Compound, Case, Theory, Result
the second transition state in the aqueous cleavage of the Ti-O bond of Ti(OH)3-OTi(OH)3 (a cluster model of TiO2) by HF2⁻, "6 further explicit waters, etchant at 1 mol/L, a path on which the metal first binds the new group; at this point: Ti-F forms", ωB97M-V/SMD//B3LYP-D4, WBI of the Ti–O bond to the leaving group 0.70; intrinsic atomic orbital (IAO) charge on the Ti center 1.43 e; IAO-derived partial atomic charge on the O being displaced -0.74 e; Wiberg index for the partially formed Ti-F bond 0.05
2nd intermediate in Ti-O cleavage with HF2⁻(aq) as the etching species and the Ti(OH)3-OTi(OH)3 cluster standing in for TiO2, "no further explicit waters, etchant at 1 mol/L, a path on which the metal first binds the new group; at this point: with the bond whole and a new group other than water on the metal", ωB97M-V/SMD//B3LYP-D4, WBI of the Ti–O bond to the leaving group 0.63; intrinsic atomic orbital (IAO) charge on the Ti center 1.48 e; IAO-derived partial atomic charge on the O being displaced -0.78 e